[r2SCAN+rVV10] monoclinic Cs2 Se4 Si1 (space group C2/m) (remark: without LO-TO splitting): highest zone-center phonon frequency = 504 cm-1
[DFT (r2SCAN)] tetragonal Be1 Cu2 Ge1 S4 (space group I4̄2m), T = 600 K: median free path (heat carriers) = 54 nm, median speed (heat carriers) = 2.8 km/s, median lifetime (heat carriers) = 17 ps
[DFT (r2SCAN)] Cs2LiLa(BO3)2 (space group Pbcm), at 300 K: lattice thermal conductivity within one 100 nm grain (a) = 0.67 W/(m K), lattice thermal conductivity within one 100 nm grain (b) = 0.77 W/(m K), lattice thermal conductivity within one 100 nm grain (c) = 1.0 W/(m K)
[HSE06 + SOC] cubic Ag3 P6 Si3 Sn2 (space group I4̄3m), holes in the valence band: highest power factor over relaxation time (300 K) = 31 ×10¹⁰ W/(m K² s), highest power factor over relaxation time (600 K) = 44 ×10¹⁰ W/(m K² s), highest power factor over relaxation time (900 K) = 47 ×10¹⁰ W/(m K² s)
[DFT (r2SCAN)] Ca4Mg4Fe3H22 (space group P-43m): static dielectric constant = 14
[r2SCAN+U] monoclinic O7 Si2 V1 Zr1 (space group C2): vibrational free energy (50 K) = 87 meV/atom, vibrational free energy (100 K) = 86 meV/atom, vibrational free energy (200 K) = 79 meV/atom, vibrational free energy (298 K) = 66 meV/atom, vibrational free energy (600 K) = -5 meV/atom, vibrational free energy (1000 K) = -152 meV/atom
[DFT (r2SCAN)] monoclinic Lu2 O11 Ti4 (space group C2/c) (remark: without LO-TO splitting): highest zone-center phonon frequency = 786 cm-1
[r2SCAN + SOC] monoclinic Se3 Zr1 (space group P2₁/m), holes in the valence band (remark: The undoped crystal's own electrons and holes change the coefficient by 10 μV/K or more up to 10¹⁸ per cm³ at 600 K and up to 10¹⁹ at 900 K, and the second set's often at heavier doping and lower temperature too. Those values, of which some even have their sign reversed, hang on the gap, and on giving electrons and holes the same relaxation time. r2SCAN usually makes a gap too narrow. HSE06 gives these bands a gap of 0.93 eV): Seebeck coefficient at 300 K (doping 1e+18 per cm³) = 522 μV/K, Seebeck coefficient at 300 K (doping 1e+19 per cm³) = 326 μV/K, Seebeck coefficient at 300 K (doping 1e+20 per cm³) = 146 μV/K, Seebeck coefficient at 300 K (doping 1e+21 per cm³) = 37 μV/K